Crystal & Case & Method & Remark & Result \\
\hline
bare amorphous InGaZnO4 & surface Ga atom (bonded to 3 O, and to C of the adsorbate; 1.2 Å below the adsorbate-free surface's top heavy atom) beside reacted CF2 (split into CF (on Ga and O) and F (on Ga and Zn)), coverage 0.86 per nm² & r²SCAN ΔSCF on r²SCAN+rVV10 geometries & its lab check passed, but had no case like this; one small patch, and a learned potential made the glass; other products may be lower & E$_B$(Ga 2p3/2) − E$_B$(substrate Ga 2p3/2) 1.05 eV; ΔBE_initial(Ga 2p3/2) vs. substrate peak 0.80 eV; relaxation contribution to the Ga 2p3/2 chemical shift with respect to the substrate peak 0.25 eV \\
amorphous SiO$_2$ surface with OH at an areal density of 4.1 nm⁻² & Ga atom (in a molecule with no bond to the surface; bonded to 3 C) of intact adsorbed GaMe3, adsorbate coverage of 0.69 per nm² & r²SCAN ΔSCF on r²SCAN+rVV10 geometries & not checked against measurements; one small patch, and a learned potential made the glass; the surface is metastable, as it has a lower form & Ga 2p3/2 CLS (ref. Ga bound to 3 C in GaMe3 gas) -0.91 eV; initial-state part of the Ga 2p3/2 shift (relative to Ga bonded to 3 C in gaseous GaMe3) -0.14 eV; final-state (screening) part of the Ga 2p3/2 shift (relative to Ga bonded to 3 C in gaseous GaMe3) -0.77 eV \\
bare GaN (10$\bar{1}$0) substrate & surface Ga atom (bonded to 3 N, and to O of the adsorbate; level with the adsorbate-free surface's top heavy atom; Ga-N 1.85 to 1.96 Å, Ga-adsorbate O 1.90 Å) beside reacted acetylacetone (enol) (split into C5H7O2 (on Ga) and H (on N)), adsorbate coverage of 1.01 per nm² & r²SCAN ΔSCF on r²SCAN+rVV10 geometries & its lab check passed, but had no case like this; other products may be lower & E$_B$(Ga 2p3/2) − E$_B$(substrate Ga 2p3/2) 0.16 eV; ΔBE_initial(Ga 2p3/2) vs. substrate peak -0.14 eV; relaxation contribution to the Ga 2p3/2 chemical shift with respect to the substrate peak 0.30 eV \\
clean β-Ga$_2$O$_3$(010) slab & surface Ga atom (bonded to 3 O, and to Cl of the adsorbate; 0.1 Å below the adsorbate-free surface's top heavy atom; one of 2 alike) beside the adsorbed product of the step HfCl4 → HfCl3* + Cl*, adsorbate coverage of 0.73 per nm² & PBEsol ΔSCF on r²SCAN+rVV10 geometries & its lab check passed, but had no case like this; the surface is metastable, as it has a lower form; the product may have lower forms & E$_B$(Ga 2p3/2) − E$_B$(substrate Ga 2p3/2) 0.64 eV \\